Calculated properties

Task: estimate the PET-MAD-S 1.6+D3(BJ) (machine-learned potential) result for BaLiAgGeSe<sub>4</sub> [I-4] (uniaxially strained by +1% along [001]).
Answer: energy relative to the unstrained structure 0.268 meV/atom and stress along the uniaxial loading direction (positive for tension) 0.317 GPa

Task: estimate the MACE-MPA-0 (machine-learned potential) result for CdZn<sub>4</sub>O<sub>5</sub> [Cm] ((001) plane strained biaxially by -1.6%).
Answer: energy relative to the unstrained structure 2.615 meV/atom and average in-plane normal stress (+ tensile, − compressive) -1.982 GPa

Q: What does r²SCAN give for Sr<sub>2</sub>HgB<sub>2</sub>O<sub>6</sub> [R-3m] ((0001) plane strained biaxially by -3%)?
A: The energy relative to the unstrained structure is 20.27 meV/atom and the average in-plane normal stress (+ tensile, − compressive) is -8.329 GPa.

Task: estimate the PBEsol result for LiGaGe [P6<sub>3</sub>mc] ((0001) plane strained biaxially by +2%).
Answer: energy relative to the unstrained structure 6.488 meV/atom and average in-plane normal stress (+ tensile, − compressive) 2.895 GPa